Simulation summary

## interstitial H near the SiO<sub>2</sub>/GaN interfaces on both polar faces, 1.8 Å into the amorphous SiO2 from interface 1, the Ga face, (0001), of GaN against SiO2, bonded to 1 O at charge +1, bonded to 1 Si at charge -1
DFT-HSE06 results
remark: one site in one model; includes a wider rearrangement of the stack; its depth differs with its charge; this method missed its lab check; includes rebonding
1D configuration coordinate offset ΔQ, charge states +1/-1: 15.7 amu^½ Å